Calculated properties

HfZrTi<sub>2</sub>S<sub>8</sub> (hafnium zirconium titanium sulfide) (space group Pm, no. 6), -1.2% biaxial strain parallel to (001) | GFN1-xTB (tight binding) (remark: doubtful: it relaxed to a cell whose proportions differ from the given one's by over 8%) | effective mass of electrons 3.57 m0
ZnPbSSe (space group R3m, no. 160) | PBE | effective mass of electrons 0.48 m0
ordered Hf<sub>0.25</sub>Ti<sub>0.75</sub>O<sub>2</sub> (space group P2/m, no. 10), -1.5% biaxial strain parallel to (100) | GFN1-xTB (tight binding) (remark: doubtful) | effective mass of electrons 1.41 m0
InGa5N6 (space group P31m) | PBEsol | effective mass of electrons 0.14 m0